First-principles data

Ca4Pd3Si in Pmm2 by r2SCAN -> average volume per atom 24.1 A^3/atom
Sr2Bi4Ti5O18 in P1 by r2SCAN -> average volume per atom 12.7 A^3/atom